Q: What does optB88-vdW//rev-vdW-DF2 give for the reaction CH3C(O)2CHC(CH2)O* → CH3C(O)2CHC(CH)O* + H* on Ru(10-15) (remark: not checked against measurements)?
A: The reaction energy for separately adsorbed reactants and products is 0.48 eV.

Task: estimate the optB88-vdW//rev-vdW-DF2 result for the reaction between adsorbed H2O and one oxygen adatom forming 2 surface-bound OH species on the (111) face of molybdenum (remark: not checked against measurements).
Answer: reaction energy for separately adsorbed reactants and products -0.51 eV

Task: estimate the HSE06-D3(BJ)//r²SCAN+rVV10 result for the reaction O-H* + CoCp2 → O-Co(C5H5)* + CpH (CoCp2 = bis(cyclopentadienyl)cobalt) on amorphous SiO2 with 4.1×10¹⁴ OH/cm² (surface cell area 1.45 nm²) (remark: not checked against measurements; its electronic state is in doubt; one patch of a glass that a learned potential made; other bonds change too; the slab has a lower form).
Answer: overall reaction energy, separated reactants to separated products -0.08 eV and energy cost of desorbing the volatile by-product 0.51 eV